First-principles data

Formula  Symmetry  System  Method  Remark  E_form [eV]
Ni8Ge3Si  Imm2  neutral nickel vacancy (V_Ni) (site 2 of 5), supercell size: 36 atoms, reference: pure elements  r2SCAN+rVV10  -  0.37
Zr3TiO  Pm-3m  neutral Ti vacancy, 35-atom cell, from the pure elements  DFT-r2SCAN  -  2.58
RuCu4Al5  Cm  neutral Ru-on-Al antisite (next to 5 Al, 5 Cu and 1 Ru), 30-atom cell, from the pure elements  DFT-PBEsol  -  1.74
Pd2Ag7  P-62m  neutral silver vacancy (V_Ag) (13-fold site), 27-atom simulation cell, Ag-rich chemical potentials  DFT-r2SCAN  -  1.21
Sr3PdGa3  P-1  neutral H interstitial, 28-atom cell, from the pure elements  r2SCAN+SOC  doubtful: it includes the strain energy of another functional's geometry  -0.39
AuAg2  I4_1/amd  neutral silver vacancy (V_Ag) (next to 8 Ag and 4 Au), 24-atom simulation cell, Ag-rich chemical potentials  PET-MAD-S 1.6 (machine-learned potential)  -  0.82
In7AlP6As2  R3m  neutral phosphorus vacancy (V_P) (site 6 of 6), supercell size: 48 atoms, reference: pure elements  DFT-HSE06  doubtful: it includes the strain energy of another functional's geometry  3.02
Mg2TiRh4In  P4/mmm  neutral indium vacancy (V_In), supercell size: 32 atoms, reference: pure elements  r2SCAN+D3(BJ)  -  4.18
Cu3Zn  C2/m  neutral zinc vacancy (V_Zn), 32-atom simulation cell, Zn-rich chemical potentials  DFT-HSE06  doubtful: it includes the strain energy of another functional's geometry  1.28
BaAlGe  P6_3/mmc  neutral barium self-interstitial (Ba_i), supercell size: 48 atoms, reference: pure elements  DFT-HSE06  doubtful: it includes the strain energy of another functional's geometry  2.00
SrPtAl6  P4/mmm  neutral strontium self-interstitial (Sr_i), supercell size: 32 atoms, reference: pure elements  SCAN+rVV10  doubtful: it includes the strain energy of another functional's geometry  2.74
Co5Ga3  Cmmm  neutral gallium vacancy (V_Ga) (14-fold site), 32-atom simulation cell, Co-rich chemical potentials  BEEF-vdW  doubtful: it includes the strain energy of another functional's geometry  1.69